Computed values

| Compound | Space group | System | Method | Remark | Result |
|---|---|---|---|---|---|
| tetragonal SnZn2SiAs4 | #82 | nickel at the tin position (NiSn) | r2SCAN with HSE06 band edges | further charges may be stable | (0/−1) charge transition level above the VBM 0.28 eV; (0/−1) charge transition level below the CBM 1.08 eV; (−1/−2) charge transition level above the VBM 0.94 eV; (−1/−2) charge transition level below the CBM 0.43 eV |
| trigonal yttrium oxyfluoride | - | interstitial molybdenum (Mo_i) | DFT-HSE06 | further charges may be stable | zero-phonon line energy E_ZPL for capture of a hole by the defect with charge +1 4.14 eV; relaxation energy for hole capture in charge state +1 1.23 eV; average phonon energy ⟨ħω⟩ for hole trapping at a defect of charge +1 48 meV; lower bound on the HR factor for hole capture at charge +1 25.5; classical hole capture barrier (q = +1) 1.72 eV; emission peak energy for radiative hole capture in charge state +1 2.91 eV |
| juangodoyite Na2Cu(CO3)2 | P21/c | (102) surface, ending in NaO over O | DFT-r2SCAN | - | occupied surface-state energy referenced to the valence band top 0.30 eV; half the trace of the surface stress tensor (tensile positive) 0.1 N/m |
| HfZrO4 | Pc | Sr on Hf's site next to Ti on Hf's site, an ordered alloy | DFT-r2SCAN | the host may rearrange around Sr_Hf–Ti_Hf(+1); a lower state of Sr_Hf–Ti_Hf(+1) may be missing; the host may rearrange around Sr_Hf–Ti_Hf(0) | (+1/0) charge transition level above the VBM 0.08 eV |
| wurtzite gallium antimonide | #186 | gallium-on-antimony antisite defect (GaSb), at the allowed chemical potentials that minimize its formation energy | r2SCAN+rVV10 with HSE06 band edges | further charges may be stable | defect formation energy at the valence band maximum (q = -1) 1.09 eV; defect formation energy at the valence band maximum (q = -2) 1.19 eV |
| orthorhombic MgB2C2 | #64 | neutral vacancy on the magnesium sublattice (VMg), 8f site at (0, 0.22, 0.49), Mg-rich conditions | DFT-r2SCAN | - | ΔEf 2.8 eV |
| tetragonal Be2GeSiP4 | #82 | vacancy on the silicon sublattice (VSi), at the allowed chemical potentials that minimize its formation energy | r2SCAN with HSE06 band edges | - | defect formation energy at the valence band maximum (q = +2) 1.59 eV; defect formation energy at the valence band maximum (q = +1) 1.70 eV; defect formation energy at the valence band maximum (q = 0) 2.23 eV; defect formation energy at the valence band maximum (q = -1) 4.53 eV |
| trigonal CsTa3O12Se2 | #164 | vacancy on the cesium sublattice (VCs), at the allowed chemical potentials that minimize its formation energy | r2SCAN with HSE06 band edges | further charges may be stable | defect formation energy at the valence band maximum (q = -1) 3.12 eV |
| chalcopyrite magnesium germanium arsenide | - | aluminum at the germanium position (AlGe), at the allowed chemical potentials that minimize its formation energy | r2SCAN with HSE06 band edges | - | defect formation enthalpy with the Fermi energy at midgap 0.28 eV |
| A-lanthanum(III) oxide | - | defect pair of a vacancy on the lanthanum sublattice and aluminum at the lanthanum position (VLa–AlLa) | PBE0 | the host may rearrange around Al_La–v_La(-1); Al_La–v_La can rearrange into a lower defect | (−1/−3) charge transition level above the VBM 1.99 eV |
| beta-gallia | #12 | defect pair of interstitial hydrogen and a vacancy on the gallium sublattice (H_i–V_Ga) | DFT-HSE06 | v_Ga–H_i(+2) can rearrange into a lower defect; the host may rearrange around v_Ga–H_i(+2); v_Ga–H_i can rearrange into a lower defect; v_Ga(+1) can rearrange into a lower defect; the host may rearrange around v_Ga(+1); v_Ga can rearrange into a lower defect | pair binding energy (positive if bound) for V_Ga^{+1} + H_i^{+1} ⇌ (V_Ga-H_i)^{+2} 1.16 eV |
| (101)-oriented tetragonal CoCu2Ba2O2S2 surface | #139 | terminated by CoO over S, from the bulk band edges | DFT-HSE06 | - | valence band maximum below the vacuum level 4.8 eV |
| (110)-oriented cubic PdSrSi surface | #198 | terminated by Sr over PdSrSi | DFT-r2SCAN | - | Sr surface-atom displacement along the outward normal, referenced to the slab center -0.27 Å |
| (10-1)-oriented monoclinic AlSr3N3 surface | #14 | terminated by 2 Sr over SrAl, from the bulk band edges | DFT-r2SCAN | - | valence band maximum below the vacuum level 1.9 eV |
| Mg5NiO6 | C2/m | (111) surface, ending in Mg2O2 over MgNiO2, from the bulk band edges | DFT-HSE06 | - | E_vac − E_CBM 0.2 eV |
| In2S3 | I41/amd | Fe on In's site, site 16h at 0 0.02 0.67, in the growth that favours it most | r2SCAN with HSE06 band edges | - | defect formation enthalpy with the Fermi energy at midgap 0.67 eV |
| LiH | - | H migration by the vacancy mechanism, rock-salt, charge +1 | RPA+ on r2SCAN's orbitals | - | barrier height for a single migration step of 2.83 Å (shortest jump length) 0.56 eV |
| (103)-oriented tetragonal Li2U3O15P2 surface | #141 | terminated by O over Li, UO3 (out of U2O5), O, P, O, UO2 (out of U2O5), O, OP and UO4 | DFT-r2SCAN | - | O surface-atom displacement along the outward normal, referenced to the slab center 0.02 Å |
| (10-10)-oriented hexagonal Ni6MgSi6 surface | #191 | terminated by 2 Si over 4 Ni and, on the other side, terminated by MgNi2Si2 over 2 Si | DFT-r2SCAN | - | surface energy averaged over both terminations 1.40 J/m2; mean surface stress (fxx + fyy)/2 (tension positive) 2.6 N/m |
| (31-1)-oriented monoclinic Ga2MgF6 surface | #15 | terminated by half a layer of F over F, half a layer of F and F | DFT-r2SCAN | - | occupied surface-state energy referenced to the valence band top 0.27 eV; half the trace of the surface stress tensor (tensile positive) 0.9 N/m |
| orthorhombic lanthanum yttrium oxide | #62 | zirconium at the lanthanum position (ZrLa), at the allowed chemical potentials that minimize its formation energy | r2SCAN with HSE06 band edges | - | defect formation enthalpy with the Fermi energy at midgap 0.21 eV |
| Cu2HgSiTe3Se | Cm | (110) surface, ending in half a plane of Hg over Te, Cu and Te, from the bulk band edges | r2SCAN+rVV10 | - | E_vac − E_CBM 4.5 eV |
| marcasite-type RuSb2 | Pnnm | (001) surface, ending in RuSb2 over RuSb2 | DFT-r2SCAN | - | Ru surface-atom displacement along the outward normal, referenced to the slab center -0.15 Å; Sb surface-atom displacement along the outward normal, referenced to the slab center -0.03 Å |
| (001)-oriented Tutton's salt K2Fe(SO4)2·6H2O surface | - | terminated by H (out of OH2) over H, OH (out of OH2), 2 O, H, K, SO2H, O, H, FeO2, H, O, SO2H, K, H, 2 O, OH2, H, H, OH2 and 2 O | r2SCAN+U | - | H surface-atom displacement along the outward normal, referenced to the slab center -0.70 Å |
| orthorhombic Ca2SrTe3 | #71 | calcium-on-strontium antisite defect (CaSr), at the allowed chemical potentials that minimize its formation energy | r2SCAN+rVV10 with HSE06 band edges | - | defect formation enthalpy with the Fermi energy at midgap -0.06 eV |
| CsCl-type cesium bromide | - | Schottky reaction creating one anion and one cation vacancy | DFT-HSE06 | not checked against measurements | defect formation energy (components far apart, each fully charged) 1.04 eV |
| α-quartz germanium oxide | #152 | defect pair of a vacancy on the oxygen sublattice and nitrogen at the oxygen position (VO–NO) | PBE0 | N_O–v_O(0) has rearranged away from the named sites | pair binding energy (positive if bound) for N_O^{0} + V_O^{0} ⇌ (N_O-V_O)^{0} 1.25 eV |
| (0001)-oriented rhombohedral RuLiF6 surface | #148 | terminated by half a layer of Li over 3 F, from the bulk band edges | DFT-HSE06 | - | E_vac − E_CBM 7.3 eV |
| orthorhombic PtP2O6 | #53 | - | r2SCAN with HSE06 band edges | only lower bounds | p-type doping limit above the VBM -1.01 eV |
| zeta-niobia | - | fluorine at the oxygen position (FO), 8f site, fractional coordinates 0.11, 0.45, 0.97 | r2SCAN with HSE06 band edges | further charges may be stable | unpaired-spin count for q = +1 0.00; unpaired-spin count for q = 0 1 |
| tetragonal Al2TeSe2 | #109 | fluorine at the selenium position (FSe) | r2SCAN+rVV10 with HSE06 band edges | - | (+1/−1) charge transition level above the VBM 1.83 eV; (+1/−1) charge transition level below the CBM 1.46 eV |
| TlNbOBr4 | C2 | neutral Br vacancy, site 4c at 0.14 0.49 0.34, Br-rich | r2SCAN+rVV10 | - | unrelaxed E_form 2.73 eV |